α-cristobalite SiO2(101) with 2.4 OSiMe3 and 2.4 OH per nm², band of the bend of OH bonded to Si (mixed with the rock of CH3 bonded to Si; 2 modes per cell) at the reacting site before the step O-H* + HfCl4 → O-HfCl3* + HCl, 1.6 nm² cell | PBEsol (remark: not checked against measurements; one of several forms of this termination; rough, from few k-points) | infrared intensity per cell, sum of the two in-plane polarizations: 66 km/mol